{"formula": "thermal ALD process for CoSi2 with CoCl2 as the first precursor and SiH2I2 as the second reactant on Co- and Si-co-terminated CoSi2(110)", "case": "doses: 10 Pa for 2 s then 100 Pa for 10 s, with 5 s purges", "xc": "a mean-field microkinetic model on rev-vdW-DF2 (worse than guessing on published processes)", "remark": "this model missed its lab check; growth may be false or begin too cold, as the functionals may put it too far downhill; growth from the precursor alone may be false; some by-products' volatility is assumed; no growth of CoSi2; growth may be false, as a reactant would probably just condense", "net Co gain per ALD cycle at a substrate temperature of 200 °C [atoms/nm²]": 0.022, "net Si gain per ALD cycle at a substrate temperature of 200 °C [atoms/nm²]": 0.00}
{"formula": "thermal ALD CoAl film deposited by pulsing Co(Me-amd)2 first, AlI3 second and H2 third onto CoAl(110) terminated by both Al and Co", "case": "doses: 10 Pa for 2 s then 100 Pa for 10 s then 100 Pa for 10 s, with 5 s purges, Me-amd: N,N'-dimethylacetamidinate", "xc": "a mean-field microkinetic model on rev-vdW-DF2 (worse than guessing on published processes)", "remark": "this model missed its lab check; the model has no sink for the precursor's carbon, so any that stays limits growth; no growth of CoAl, with solid C favoured; that may be false, as this functional puts deposition too far uphill", "net Co gain per ALD cycle at a substrate temperature of 200 °C [atoms/nm²]": 0.14}
{"formula": "thermal ALD process for CoSi with Co(CO)3(NO) as the first precursor and SiH3N(CH3)2 as the second reactant on Co- and Si-co-terminated CoSi(100)", "case": "doses: 10 Pa for 2 s then 100 Pa for 10 s, with 5 s purges", "xc": "a mean-field microkinetic model on rev-vdW-DF2 (worse than guessing on published processes)", "remark": "this model missed its lab check; growth from the precursor alone may be false; the model has no sink for the precursor's carbon, so any that stays limits growth; saturation is unsure, as dense layers rebuild the surface; self-limited growth, off the film's composition, with solid SiO2 favoured; the precursor alone deposits more if its residues can form a compound; the cycles swing, perhaps falsely, and their mean is taken", "net Co gain per ALD cycle at a substrate temperature of 200 °C [atoms/nm²]": 0.40, "net Si gain per ALD cycle at a substrate temperature of 200 °C [atoms/nm²]": 0.80}